[r²SCANh, of the electrons alone, at long wavelengths] Cu1 O3 Ta1 [C2/m]: double refraction = 0.149, refraction index = 2.105
[r²SCAN+D4] skippenite (Bi₂TeSe₂) [R-3m]: formation energy = -0.35 eV per atom; vs experiment: formation enthalpy -128 kJ/mol
[HSE06+D3] Se1 Te2 Y2 [P-3m1]: formation energy = -1.74 eV per atom
[r²SCAN+rVV10] (31-1)-oriented Cu1 Hg1 In1 Te3 surface [Cm]: surface formation energy = 0.47 J m⁻²